Computed values

PdCu3N (space group Pm-3m), P substituting for N, 1 in 7 by DFT (PBEsol) -> density of states N(E) averaged over approximately EF ± 0.4 eV 0.133 states/eV per atom
Hf2Zr6AsP7 (space group Fmm2), close dopant pair by hybrid DFT (HSE06) -> density of states N(E) averaged over approximately EF ± 0.4 eV 0.370 states/eV per atom